Q: What does r2SCAN meta-GGA give for Sr3Au4Al4 [I-43m]?
A: The volume is 23.4 Å³/atom.

Q: What does HSE06 hybrid DFT give for HgBe4Te5 [I-4]?
A: The calculated band gap is 2.55 eV.

Task: estimate the r2SCAN meta-GGA result for RbMo2HgSb5(001) surface [I4/mcm].
Answer: surface energy 0.14 J/m2

Q: What does r2SCAN meta-GGA give for KC6 [P63/mmc]?
A: The volume is 12.1 Å³/atom.